Simulation summary

| Crystal | Space group | System | Method | Remark | Largest spin moment on one atom [μB] |
|---|---|---|---|---|---|
| MnCoB2 | Pmc21 | (010) surface, 11.9 Å film | DFT-HSE06 | - | 3.893 |
| monoclinic Pb₂As₃O₆Br | P2₁/m | substitutional Si impurity at the As site (SiAs) (site 1 of 3), 1/12 substitution | DFT-r2SCAN | doubtful: differences from other cells or methods may come from unequal k-meshes, smearings or other settings | 0.144 |
| cubic Cs₂CaMnF₆ (cesium calcium manganese fluoride) | Fm3̄m | - | DFT-r2SCAN | - | 4.456 |
| rhombohedral RbCl (rubidium chloride) | R3m | substitutional S impurity at the Cl site (SCl) (site 2 of 2), 25% S substitution | LAK | doubtful: differences from other cells or methods may come from unequal k-meshes, smearings or other settings | 0.601 |
| LaNiO6I | P312 | (11-20) surface, 10.4 Å film | DFT-r2SCAN | - | 0.901 |
| monoclinic SrRhO₄ (strontium rhodium oxide) | C2/c | - | DFT-r2SCAN | - | 1.342 |
| orthorhombic MnAlF₅ (manganese aluminum fluoride) | Cmcm | substitutional Ge impurity at the Al site (GeAl), 1/6 substitution | r²SCAN+rVV10 | - | 4.363 |
| GdVO4 | I41/amd | - | rMS-RPBEl | - | 6.813 |